Pt/Ru(0001) (single adatom, 1.5% biaxial compression) by transition-state theory on PBEsol with r2SCAN+rVV10's prefactor (remark: not checked against measurements) → rate per path of hopping in the easiest direction (25 °C) 1.8e+08 s⁻¹, rate per path of hopping in the easiest direction (100 °C) 1.2e+09 s⁻¹, rate per path of hopping in the easiest direction (250 °C) 9.3e+09 s⁻¹, rate per path of hopping in the easiest direction (400 °C) 2.9e+10 s⁻¹
Os monomer on Cu(100) by transition-state theory on PBEsol with r2SCAN+rVV10's prefactor (remark: the same calculation in r2SCAN+rVV10 missed its lab check on barriers) → rate per path of hopping in the easiest direction (25 °C) 1.4e-07 s⁻¹, rate per path of hopping in the easiest direction (100 °C) 0.0011 s⁻¹, rate per path of hopping in the easiest direction (250 °C) 30 s⁻¹, rate per path of hopping in the easiest direction (400 °C) 8600 s⁻¹